Computed values

compound; symmetry; case; method; remark; result
lead tin telluride PbSnTe₂; P4/mmm, tetragonal; -; r2SCAN; -; bulk modulus B0 43 GPa
SrHfP₂O₈; P3̄m1, trigonal; -; HSE06+BSE; -; "lowest direct exciton binding energy 1.081 eV; lowest bright exciton energy 5.339 eV; n at 589 nm including e–h interaction 1.722"
CsMg₃ZnPAs₂; Pmm2, orthorhombic; ε_biax = -1.5% in the (010) plane; r²SCAN+rVV10; -; "harmonic mean of the directional hole effective masses 0.434 mₑ; optical transition energy (median) 4.424 eV"
magnesium titanium oxide Mg₂TiO₄; Imma, orthorhombic; pressure: 8 GPa; HSE06; -; "distance from Mg to its farthest first-shell neighbor 2.093 Å; (V − V0)/V0 -4.613 %"
magnesium zinc telluride Mg₃Zn₄Te₇; Cm, monoclinic; -; PBEsol; -; lowest ω_opt(Γ) (< 0 if imaginary) 34.40 cm-1
copper indium oxide Cu₆InO₈; Fm3̄m, cubic; -; rSCAN; -; D(E) averaged from about 0.4 eV below to about 0.4 eV above EF 0.440 states/eV per atom
BaLaFeRuO₆; P4̄2c, tetragonal; -; PBEsol; doubtful; energy relative to the ordered I4̄ structure -6.374 meV atom⁻¹
SrPbGe₂O₆; Fm3̄m, cubic; ε_[111] = -1.5%, uniaxial; rSCAN; -; theoretical band-gap energy 0.5 eV
titanium tungsten indium carbide TiWInC; P6₃mc, hexagonal; -; PBEsol; without LO-TO splitting; highest phonon wavenumber at q = 0 (without LO–TO splitting) 695 cm-1
K₄AuCuAsP; Cm, monoclinic; pressure: 3 GPa; HSE06; -; "lattice constant a 7.439 Å; cell parameter along the b axis 9.611 Å; unit-cell parameter c 5.718 Å; theoretical density 4.248 g/cm³; average nearest-neighbor distance ⟨dNN⟩ 2.781 Å; shortest bond length from K to its first coordination sphere 3.256 Å"
Mg₂Pb₂S₂TeSe; Pm, monoclinic; -; HSE06; -; "strong-absorption edge at α = 10 × 10⁴ cm⁻¹ 2.702 eV; reflectance (589 nm) 22.78 %; optical constant n at 589 nm 2.826; optical constant n at 193 nm 1.766; optical extinction coefficient at a wavelength of 193 nm 1.632"
titanium niobium nitride Ti₃Nb₄N₇; R3̄m, rhombohedral; pressure: 6 GPa; r2SCAN; -; mean atomic volume 10 Å³ per atom
Ba2Pd2TeSeO12; C2; -; PBEsol; -; mean atomic volume 15 Å³ per atom
BaRhBiO6; P-31c; -; PBEsol; -; "largest on-site spin moment 0.825 μ_B; energy relative to the ordered P312 structure -1.593 meV atom⁻¹"
PbSrPBr; R3m, rhombohedral; +1.5% [11̄00] uniaxial strain, lateral dimensions fixed; mBEEF; -; theoretical lowest direct bandgap 1.806 eV
gold bismuth sulfide AuBiS₂; R3̄m, rhombohedral; -; PBEsol; -; mean atomic volume 21 Å³ per atom
vanadium cobalt iridium silicide V₂CoIrSi₂; P4̄m2, tetragonal; in the unit cell of Nb₂CoIrSi₂; PBEsol; doubtful: the gap is so narrow that the bands may be inverted; effective mass of electrons 0.39 mₑ
cesium iridium sulfide CsIrS₂; R3m, rhombohedral; -; optB88-vdW; -; lowest ω_opt(Γ) (< 0 if imaginary) 68.66 cm-1
CaPtAl₂ intermetallic; Cmcm, orthorhombic; in the unit cell of BaPtAl₂; PBEsol; -; "average nearest-neighbor distance ⟨dNN⟩ 2.745 Å; mean distance between the calcium site and the 15 closest atoms 3.624 Å"
magnesium silver zirconium selenide MgAg₂ZrSe₄; I4̄, tetragonal; ε_biax = +3.6% in the (001) plane; HSE06; -; "lattice constant a 6.316 Å; unit-cell parameter c 11.28 Å; theoretical density 4.778 g/cm³; average nearest-neighbor distance ⟨dNN⟩ 2.594 Å; shortest bond length from Zr to its first coordination sphere 2.545 Å; distance from Zr to its farthest first-shell neighbor 2.545 Å"
strontium phosphide SrP; C2/m, monoclinic; -; SevenNet-0 (machine-learned potential); -; formation enthalpy -1.0 eV per atom
magnesium tin oxide Mg₆SnO₈; Fm3̄m, cubic; -; LAK; doubtful; harmonic mean of the directional hole effective masses 1.593 mₑ
zinc lead telluride Zn₂PbTe₄; I4̄2m, tetragonal; -; PBEsol+D3(BJ); -; D(E) averaged from about 0.2 eV below to about 0.2 eV above EF 0.261 states/eV per atom
beta-RbCuC₂; -; -; HSE06; -; bulk modulus B0 30 GPa
Hf4CdC3; P63/mmc; on the lattice of Ti4CdC3; r2SCAN; -; "average nearest-neighbor distance ⟨dNN⟩ 2.247 Å; mean distance between the Hf site and its first-shell neighbors 2.192 Å"
barium strontium iron oxide BaSrFe₄O₈; P3̄1m, trigonal; -; PBEsol+DMFT; not the ground state; "maximum long-time d-shell magnetic moment in the paramagnetic phase 4.650 μ_B; max. instantaneous d moment 4.681 μ_B"
calcium cobalt platinum silicide CaCoPtSi₂; I4̄m2, tetragonal; -; SevenNet-0 (machine-learned potential); -; mean atomic volume 16 Å³ per atom
ZrRh₂Ga intermetallic; Fm3̄m, cubic; -; r2SCAN; -; "D(E) averaged from about 0.2 eV below to about 0.2 eV above EF 0.810 states/eV per atom; mean Fermi velocity ⟨vF⟩ 3.146 10⁵ m/s"
zirconium telluride ZrTe; P6₃mc, hexagonal; -; MS2; doubtful: it includes the strain energy of another functional's geometry; ΔE relative to I41md 614.7 meV atom⁻¹
Sr₂AuAsO₆; C2/m, monoclinic; ε_biax = +1.5% in the (010) plane; HSE06; -; "theoretical lowest direct bandgap 3.230 eV; elastic strain energy 3.824 meV atom⁻¹; average in-plane normal stress (+ tensile, − compressive) 3.293 GPa"
AuAlSiSe₄; I4̄, tetragonal; -; PBEsol; -; mean atomic volume 23 Å³ per atom
chromium silver telluride CrAg₃Te₄; P4̄3m, cubic; -; r2SCAN; -; "D(E) averaged from about 0.4 eV below to about 0.4 eV above EF 0.565 states/eV per atom; degree of spin polarisation around EF 20.36 %; largest on-site spin moment 2.840 μ_B"